Pb4Fe3O8Br (P4/mmm) was studied in r2SCAN+U shifted to the HSE06 gap, where its direct absorption edge (α = 1 μm⁻¹) equals 2.92 eV, its calculated absorption onset energy minus bandgap equals 0.20 eV, its direct absorption edge (α = 10 μm⁻¹) equals 3.64 eV, its optical absorption coefficient for vertical transitions at a wavelength of 589 nm equals 0.00 per μm and its ideal solar cell efficiency for a 0.5 μm thick absorber with direct absorption only equals 5.2 %.

Within r2SCAN+U shifted to the HSE06 gap, Ba3Mn2ZrO9 (P63/mmc) is found to have a direct absorption edge (α = 1 μm⁻¹) of 4.06 eV, a calculated absorption onset energy minus bandgap of 0.16 eV, a direct absorption edge (α = 10 μm⁻¹) of 4.18 eV, an optical absorption coefficient for vertical transitions at a wavelength of 589 nm of 0.00 per μm and an ideal solar cell efficiency for a 0.5 μm thick absorber with direct absorption only of 0.0 %.

Within r2SCAN+rVV10 shifted to the HSE06 gap, Rb4SrBr6 (R-3c) is found to have a direct absorption edge (α = 1 μm⁻¹) of 5.53 eV, a calculated absorption onset energy minus bandgap of 0.04 eV, a direct absorption edge (α = 10 μm⁻¹) of 6.43 eV, an optical absorption coefficient for vertical transitions at a wavelength of 589 nm of 0.00 per μm and an ideal solar cell efficiency for a 0.5 μm thick absorber with direct absorption only of 0.0 %.

Within r2SCAN+U shifted to the HSE06 gap, Cs2Mn(CO3)2 (R-3m) is found to have a direct absorption edge (α = 1 μm⁻¹) of 5.83 eV, a calculated absorption onset energy minus bandgap of 0.25 eV, a direct absorption edge (α = 10 μm⁻¹) of 6.59 eV, an optical absorption coefficient for vertical transitions at a wavelength of 589 nm of 0.00 per μm and an ideal solar cell efficiency for a 0.5 μm thick absorber with direct absorption only of 0.0 %.